First-principles data

Crystal & Space group & Case & Method & Remark & Result \\
\hline
one Zr atom on free-standing pristine hexagonal bilayer SiO2 & - & - & rev-vdW-DF2 on r2SCAN+rVV10 geometries & the same calculation in r2SCAN+rVV10 missed its lab check & binding energy at the most stable site, relative to the free atom (positive = bound) 2.30 eV; transition-state energy for penetration relative to the free atom 0.39 eV \\
free-standing wurtzite (P6_3mc) ZnO(0001) slab with 3 cation layers & - & 2×2 cell, with 2 × (OH⁻ added on the positive face and H⁺ added on the negative face) per 36 Å² cell & HSE06 on r2SCAN+rVV10 geometries & not checked against measurements; sensitive to the arrangement of H; the k-mesh can miss a band edge & ionisation energy of the positively polarised face 4.93 eV; ionization energy of the negative polar surface 5.87 eV; electron affinity (positive polarization face) 2.05 eV; EA of the negatively polarized surface 2.99 eV; calculated band gap (counting any surface states) 2.88 eV \\
CH$_{3}$C(CH$_{3}$)NC* → CH$_{3}$C(CH$_{2}$)NC* + H* on Si-precovered Ni/Si-terminated NiSi(111) (13.0 Si/nm²) & - & 1.16 nm² cell & r2SCAN+rVV10//rev-vdW-DF2 & the same calculation in rev-vdW-DF2 missed its lab check on clean surfaces' barriers & activation energy (E$_{a}$) relative to the adsorbed reactant state 1.00 eV; coverage-induced shift of the transition-state energy from its clean-surface value, both relative to the gas phase 0.38 eV \\
pristine AlN (10$\bar{1}$0) facet & - & C atom (bonded to 3 H and C) of intact adsorbed EtSH, coverage 1.08 per nm² & r2SCAN on r2SCAN+rVV10 geometries & at best metastable, as a reacted form is lower & ground-state Bader charge of C 0.01 e; Bader charge of C with the core hole (hole charge included) -1.11 e; Bader electrons gained by the adsorbate upon core-hole creation (overestimates the charge transfer) 0.13 \\
an isolated pair of neutral Kr and I atoms & - & lowest electronic state found, relative to the separate atoms & scalar-relativistic MP2 & not checked against measurements & interaction energy at a separation of 2.6 Å 1.003 eV; interaction energy at a separation of 2.8 Å 0.471 eV; interaction energy at a separation of 3 Å 0.204 eV; interaction energy at a separation of 3.25 Å 0.052 eV; interaction energy at a separation of 3.5 Å -0.006 eV \\
amorphous Al2O3 between TiN(001) electrodes & - & N atom (bonded to 6 Ti at 2.11 to 2.13 Å; 4.2 Å into the electrode from the electrode's outer plane) in a stack & LAK ΔSCF on r2SCAN geometries & atoms' shifts narrowly missed their lab check; one small model of the interface; the stack has a lower, rebuilt form & N 1s BE (vs. E$_{F}$, calibrated to one measured line) 397.06 eV; N 1s BE shift vs. the electrode-interior average 0.00 eV \\
amorphous InGaZnO_x (In/Ga/Zn molar ratio 1/2/1) & - & O atom (bonded to 1 In and 2 Ga at 1.85 to 2.19 Å), defect-free, quenched sample 2 & r2SCAN with semicore states & such values missed their lab check; a learned potential made the glass & NQCC C_Q for ¹⁷O 4.54 MHz \\
gaseous NFBr2 & - & name: dibromofluoroamine & PBE0-D3(BJ)//ωB97X-D3(BJ) & - & ionization energy without geometry relaxation 10.32 eV \\
am-Ta$_{2}$O$_{5}$ with a surface OH concentration of 4.7 per nm² & - & surface O atom (bonded to 2 Ta, and to Ti of the adsorbate; 1.7 Å below the adsorbate-free surface's top heavy atom) beside the adsorbed product of the step O-H* + Ti(NMe2)4 → O-Ti(NMe2)3* + HNMe2, coverage 0.79 per nm² & HSE06 ΔSCF on r2SCAN+rVV10 geometries & its lab check passed, but had no case like this; one small patch, and a learned potential made the glass; the surface is metastable, as it has a lower form; the product may have lower forms & O 1s core ionization energy (relative to the vacuum level of the surface with no adsorbate, calibrated using one experimental peak) 535.12 eV; oxygen 1s core-electron binding energy shift (ΔCEBE) from the same level in the substrate -0.20 eV \\
hexagonal Ru & P6$_{3}$/mmc, no. 194 & B$_{\mathrm{Ru}}$ defect & r2SCAN + defect scattering theory & - & Δρ$_{0}$,avg/c in the dilute limit 7.62 μΩ cm per at.%; residual resistivity increase per at.% of defects along [100], dilute limit 8.11 μΩ cm per at.%; c-axis residual resistivity per atomic percent in the dilute limit 6.66 μΩ cm per at.% \\
SiF$_{2}$ adsorbate on Mo(321) & - & - & optB88-vdW//rev-vdW-DF2 & the same calculation in rev-vdW-DF2 missed its lab check on binding energies & Gibbs adsorption energy within the harmonic approximation at 200 °C and 10 Pa -1.58 eV; Gibbs adsorption energy within the harmonic approximation at 300 °C and 10 Pa -1.32 eV; Gibbs adsorption energy within the harmonic approximation at 400 °C and 10 Pa -1.07 eV \\
gas-phase reaction Rh(acac)3 → Rh(acac)2 + acac & - & acac: acetylacetonate & rev-vdW-DF2//PBE0-D3(BJ) & not checked against measurements & heat of reaction, ΔH, at 298 K 305.3 kJ/mol \\